Simulation summary

## reaction AlH3(N(CH3)3)* → AlH3* + N(CH3)3* on Al/Ni-terminated NiAl(110) precovered with 1.2 iPr-dad per nm², 1.64 nm² cell, iPr-dad: 1,4-diisopropyl-1,4-diazabutadiene
optB88-vdW//rev-vdW-DF2 results
remark: the same calculation in rev-vdW-DF2 missed its lab check on clean surfaces' barriers; the barrier may be too high, as the path starts above the reactants' lowest state; the clean surface's cell may differ in width; the clean surface's value is doubtful
coverage-induced shift of the transition-state energy from its clean-surface value, both relative to the gas phase: 0.30 eV

## monoclinic HfO2 (P2_1/c), point defect Fe_i, charge +2, 2 unpaired electrons, no free-carrier scattering, 1×10²⁰ defects/cm³, axes a < b < c
r²SCAN + T-matrix and Boltzmann transport results
remark: this method missed its lab check on dopants that give free carriers; the defect's scattering is probably a little low; leaves out scattering by the defect's spin or reorientation; the host's anharmonic force constants fit less well than usual
κ_ph (∥ a, 300 K): 11.2 W m⁻¹ K⁻¹
κ_ph (∥ b, T = 300 K): 12.3 W m⁻¹ K⁻¹
lattice thermal conductivity κ_L along c* at 300 K: 9.54 W m⁻¹ K⁻¹

## rearranged amorphous Si3N4 with NH2 and NH, then modified by adding 5.2 HF per nm², recoil ejection of NH3 from the surface, 0.5899 eV recoil of NH3 as a whole along the outward surface normal, no covalent bonds to the surface, N 2.21 Å below the highest atom, 1.16 nm² cell, 0 K, single trajectory
r²SCAN molecular dynamics results
remark: may be off, as the trajectory didn't conserve energy well; a learned potential made the glass
largest displacement of any substrate atom when the NH3 fragment breaks free of the surface: 0.23 angstrom

## CCCO adsorbate on Rh(100)
rev-vdW-DF2 results
shortest C–Rh bond length between adsorbate and surface: 1.96 angstrom
maximum C–C bond distance in the adsorbate: 1.43 angstrom
d(C–O) in the adsorbate: 1.19 angstrom